LAK ΔSCF on r2SCAN geometries predicts that an O atom (neighbours Ga at 1.77 Å (which has 4 O), Ga at 1.79 Å (4 O); 2.46 Å from the defect) at an O vacancy (charge 0; the missing O was bonded to 1 In, 2 Ga and 1 Zn; nearest metals Ga at 1.6 Å, In at 2.1 Å, Ga at 2.2 Å, Zn at 2.5 Å and Ga at 2.9 Å) in reduced-density amorphous InGaZnO$_{4}$ (ρ = 4.75 g cm⁻³) (remark: not checked against measurements; a learned potential made the glass) has an O 1s binding energy relative to the average for oxygen in the defect-free film of -0.95 eV.